With HSE03, we obtain for a sheet of SrPbPI (space group R3m) (1 layer) (remark: doubtful) an E<sub>vac</sub> − E<sub>CBM</sub> of 4.9 eV.
Calculations on a TiCo<sub>2</sub>Al<sub>2</sub>(110) slab (space group I4mm, No. 107) (7.9-Å-thick slab) with revPBE yield a density of states within about 0.2 eV of the Fermi energy of 0.852 states/eV per atom.
With SCAN, we obtain for a MgZnSSe(11-20) slab (space group P3m1, No. 156) (10.1-Å-thick slab) a VBM depth below vacuum of 6.4 eV.
Calculations on an isolated sheet of SnSSe (space group P2<sub>1</sub>/m, No. 11) (3 ML) with HSE06@PBE yield a VBM depth below vacuum of 6.5 eV.
With HSE06@PBE, we obtain for a neutral vacancy on the oxygen sublattice in zircon-type BNbO<sub>4</sub> (supercell size: 36 atoms) a computed max. energy gap near E<sub>F</sub> of 2.984 eV and a computed highest occupied to lowest unoccupied eigenvalue gap of 1.021 eV.
With EAM (force field), we obtain for CoPd<sub>2</sub>Ni (space group Pmm2, No. 25) a B<sub>0</sub> of 174 GPa.
With PBE, we obtain for a (111) surface slab of LuGa<sub>3</sub> (approx. thickness 10 Å, In instead of the outermost Ga) a work function φ of 4.1 eV.
With HSE06, we obtain for AsBr5Mg4 (space group P-62m) a computed E<sub>g</sub> of 2.7 eV.
With WC, we obtain for Li4Zn4AsP3 (space group P-43m) a m<sub>e</sub>* of 0.24 m_e.
Calculations on antimony at the arsenic position (site 2 of 2) in In<sub>5</sub>P<sub>3</sub>As<sub>2</sub> (space group Cm, No. 8) (1 in every 6 substituted) with PBEsol yield a lattice parameter a of 7.333 Å, a lattice parameter b of 4.237 Å, a unit-cell edge length c of 17.51 Å, a mean dopant-site bond length (CN = 4) of 2.762 Å and a ΔV/V (per-atom volumes) of 1.783 %.
Calculations on a neutral Ge interstitial in HfGeTe4 (space group Cmc21) (36-atom cell) with PBE+D3(BJ) (remark: doubtful) yield a M<sub>tot</sub> per cell of 0.168 Bohr magnetons and a largest on-site spin moment of 0.013 Bohr magnetons.
Calculations on a ZnHgSTe(11-20) slab (space group P3m1, No. 156) (8.6-Å-thick slab) with PET-OMat-S (machine-learned potential) yield a surface energy of 0.1 J/m^2.